Computed values

- the reaction Ru(MeCp)* + O* → Ru(cyclo[C(CH2)CHCHCHCH])* + OH* on Ru(0001): harmonic transition-state theory on r²SCAN+rVV10//rev-vdW-DF2 (remark: the same calculation in rev-vdW-DF2 missed its lab check on barriers; no saddle was found on the path) log10 of the forward rate coefficient in s⁻¹ per surface site at 200 °C, for unit coverages of the reactants -4.0, log10 of the forward rate coefficient in s⁻¹ per surface site at 300 °C, for unit coverages of the reactants -1.0, log10 of the forward rate coefficient in s⁻¹ per surface site at 400 °C, for unit coverages of the reactants 1.2, log10 kb (s⁻¹ per site, unit coverages) at 300 °C 4.4
- surface reaction CH2CCCCH_ads → CHCCCCH_ads + H_ads on single-crystal Mo(110): harmonic transition-state theory on RPBE//rev-vdW-DF2 log₁₀ of the forward rate constant kf (s⁻¹) at 200 °C 6.8, log₁₀ of the forward rate constant kf (s⁻¹) at 300 °C 7.8, log₁₀ of the forward rate constant kf (s⁻¹) at 400 °C 8.5, log10 kb (s⁻¹ per site, unit coverages) at 300 °C 4.3
- reaction Rh(CH2CHCHCH2)(Cp)* + H* → Rh(CH2CHCHCH2)* + CpH* on Rh(211): harmonic transition-state theory on rev-vdW-DF2 (remark: this method missed its lab check on barriers; the path may rise further; only an estimate, as no saddle converged) log10 of the forward rate coefficient in s⁻¹ per surface site at 200 °C, for unit coverages of the reactants -7.4, log10 of the forward rate coefficient in s⁻¹ per surface site at 300 °C, for unit coverages of the reactants -3.8, log10 of the forward rate coefficient in s⁻¹ per surface site at 400 °C, for unit coverages of the reactants -1.3, log10 kb (s⁻¹ per site, unit coverages) at 300 °C -9.9
- scission of surface-bound Ir(CH2CHCH2)(CO) into surface-bound Ir(CO) and CH2CHCH2 on Ir(211): harmonic transition-state theory on r²SCAN+rVV10//rev-vdW-DF2 (remark: the same calculation in rev-vdW-DF2 missed its lab check on barriers) log₁₀ of the forward rate constant kf (s⁻¹) at 200 °C 11.6, log₁₀ of the forward rate constant kf (s⁻¹) at 300 °C 11.8, log₁₀ of the forward rate constant kf (s⁻¹) at 400 °C 11.9, log10 kb (s⁻¹ per site, unit coverages) at 300 °C 7.6
- the reaction SiCl2* → SiCl* + Cl* on Si-terminated hexagonal MoSi2(10-11): harmonic transition-state theory on RPBE//rev-vdW-DF2 (remark: the saddle has no imaginary mode on a rigid slab; the surface itself rearranges) log₁₀ of the forward rate constant kf (s⁻¹) at 200 °C 6.6, log₁₀ of the forward rate constant kf (s⁻¹) at 300 °C 7.6, log₁₀ of the forward rate constant kf (s⁻¹) at 400 °C 8.2, log10 kb (s⁻¹ per site, unit coverages) at 300 °C 4.6, common logarithm of the reaction probability per molecule striking the surface from the gas at 300 °C 0.0
- cyclo[C(CH2CH3)(SiI3)CHCHCHCH]* → cyclo[C(CH2CH3)(SiI2)CHCHCHCH]* + I* on Ru/Si-terminated CsCl-type RuSi(110): harmonic transition-state theory on RPBE//rev-vdW-DF2 (remark: the reactant is unbound in this method, so this means little) log₁₀ of the forward rate constant kf (s⁻¹) at 200 °C 7.6, log₁₀ of the forward rate constant kf (s⁻¹) at 300 °C 8.5, log₁₀ of the forward rate constant kf (s⁻¹) at 400 °C 9.1
- reaction Ru(EtCp)2* → Ru(cyclo[C(CHCH3)CHCHCHCH])(EtCp)* + H* on Al-terminated RuAl(100): harmonic transition-state theory on optB88-vdW//rev-vdW-DF2 (remark: the same calculation in rev-vdW-DF2 missed its lab check on barriers) log₁₀ of the forward rate constant kf (s⁻¹) at 200 °C 0.6, log₁₀ of the forward rate constant kf (s⁻¹) at 300 °C 2.7, log₁₀ of the forward rate constant kf (s⁻¹) at 400 °C 4.2, common logarithm of the reaction probability per molecule striking the surface from the gas at 300 °C -7.5
- I loss from adsorbed MoI2 to give MoI* and I* on β-Mo2N(001) with Mo/N termination: harmonic transition-state theory on RPBE//rev-vdW-DF2 (remark: the program warned about an electronic state) log₁₀ of the forward rate constant kf (s⁻¹) at 200 °C 10.1, log₁₀ of the forward rate constant kf (s⁻¹) at 300 °C 10.5, log₁₀ of the forward rate constant kf (s⁻¹) at 400 °C 10.8
- loss of one H atom from adsorbed CH3CH(CH3)NC(CH2)NCH(CH3)CH3 to the Ni/Si-terminated NiSi(111) surface, leaving CH3CH(CH3)NC(CH2)NC(CH3)CH3* and H*: harmonic transition-state theory on rev-vdW-DF2 (remark: this method missed its lab check on barriers; the barrier may be too low, as DFT didn't follow the whole path) log₁₀ of the forward rate constant kf (s⁻¹) at 200 °C 1.5, log₁₀ of the forward rate constant kf (s⁻¹) at 300 °C 3.4, log₁₀ of the forward rate constant kf (s⁻¹) at 400 °C 4.7, log10 kb (s⁻¹ per site, unit coverages) at 300 °C 3.0